formula; symmetry; case; method; result; lab value
Fe12CoGe3; Pm-3m; -; DFT (r2SCAN); "density of states N(E) averaged over approximately E_F ± 0.4 eV 0.681 states/eV per atom; spin polarisation of the electronic states near the Fermi level -49.18 %; maximum local spin moment 2.911 μ_B"; -
Zr2S; P63/mmc; -; AM05; density of states N(E) averaged over approximately E_F ± 0.4 eV 0.588 states/eV per atom; -
Ni9Al2Ge; P4/mmm; neutral Ge vacancy, 48-atom cell, from the pure elements; PET-OMat-S (machine-learned potential); defect formation enthalpy ΔH_f 3.14 eV; -
bcc elemental iron (110) surface; -; 9.9 Å thick; DFT (r2SCAN); electron work function 4.89 eV; work function = 5 eV (single crystal, (110) face, clean surface)
Al3BP3As; Pmm2; Sn_P (next to 2 Al and 2 B), 1-in-12 replacement; SevenNet-l3i5 (machine-learned potential); substitution energy 1.42 eV; -
Cu2P; Fm-3m; (111) surface, 6.2 Å film; TM; density of states N(E) averaged over approximately E_F ± 0.2 eV 0.823 states/eV per atom; -
WInO4 (010) surface; Cmmm; 14.1 Å thick; DFT (r2SCAN); "mean nearest-neighbour distance 1.985 Å; film thickness (nucleus to nucleus) 13.27 Å; shortest nearest-neighbor distance 1.898 Å"; -
Y5Ru4Ga; P4/mmm; (101) surface, 13.3 Å film; hybrid DFT (HSE06); electron work function 3.55 eV; -